r2SCAN meta-GGA gives monoclinic ScPdAu$_3$ in Cm a phonon-limited resistivity at 300 K along the best direction in r2SCAN of 12.50 μΩ cm, a ratio of the highest to the lowest resistivity by direction in r2SCAN of 1.16, a phonon-limited resistivity at 77 K by Ziman's formula in r2SCAN of 2.54 μΩ cm, a rise of the phonon-limited resistivity with temperature at 300 K in r2SCAN of 0.35 % per K, a Drude lifetime of the electrons at 300 K in r2SCAN of 15.3 fs and a plasma energy in r2SCAN of 4.92 eV.
r2SCAN meta-GGA predicts that orthorhombic Ca$_2$Pd$_2$Cd in Immm has a phonon-limited resistivity at 300 K along the best direction in r2SCAN of 5.88 μΩ cm, a ratio of the highest to the lowest resistivity by direction in r2SCAN of 1.79, a phonon-limited resistivity at 77 K by Ziman's formula in r2SCAN of 1.58 μΩ cm, a rise of the phonon-limited resistivity with temperature at 300 K in r2SCAN of 0.349 % per K, a Drude lifetime of the electrons at 300 K in r2SCAN of 22.1 fs and a plasma energy in r2SCAN of 5.21 eV.